According to GGA-PBEsol, the band of the bend of OH bonded to Hf and Si (mixed with the Si-O stretch of O bonded to Hf and Si; 2 modes per cell) at the reacting site after the step O-HfI3* + NH3 → O-HfI2(NH2)* + HI (earlier: HfI4 binds at O-H and loses I as HI) on (101) surface of α-cristobalite SiO2 with 4.9 Q³ silanols/nm² (cell area 1.6 nm²) (remark: not checked against measurements; another conformer than in r2SCAN+rVV10; the product may have lower forms; rough, from few k-points) has an in-plane IR intensity per cell (x + y) of 420 km/mol.

According to r2SCAN+rVV10, the band of the bend of GeH bonded to Ge and two Si (2 modes per cell) at the reacting site after the step SnH4(g) → SnH3* + H* (at the two atoms of one dimer (bare Ge and bare Ge)) on otherwise H-covered Si(001)-2×1 (2.4 nm² cell) (remark: not checked against measurements; the product may have lower forms) has an IR band intensity per simulation cell (electric field along the surface normal) of 0.7 km/mol.